Formula; Symmetry; Functional; Result
C10H6Cl6N2Zn; P-4b2; r2SCAN+rVV10; "electron mass (in the ab plane) 3.2 m_e; electron mass (along c) 1.7 m_e"
Ba2InSbSe5; Cmc21; r2SCAN+rVV10; "electron mass (along a) 0.16 m_e; electron mass (along c) 0.28 m_e; electron mass (along b) 0.52 m_e"